With HSE06 on r2SCAN geometries, we obtain for an O atom (bonded to 2 In and 2 Ga; 3.83 Å from the defect) at an O vacancy (charge 0; the missing O was bonded to 2 In and 2 Ga; nearest metals In at 2.0 Å, Ga at 2.0 Å, Ga at 2.4 Å, In at 2.9 Å and In at 3.4 Å) in amorphous In-Ga oxide (In:Ga = 1:1) (remark: such values missed their lab check; a learned potential made the glass) a ¹⁷O quadrupolar coupling constant C_Q of -3.34 MHz.
Calculations on an O atom (bonded to 1 In and 2 Ga at 1.86 to 2.11 Å) (the higher in coupling of 2 such) in amorphous indium gallium oxide with an atomic In:Ga ratio of 1:5 (defect-free, quenched sample 4) with HSE06 on r2SCAN geometries (remark: such values missed their lab check; a learned potential made the glass) yield a ¹⁷O quadrupolar coupling constant C_Q of 5.12 MHz.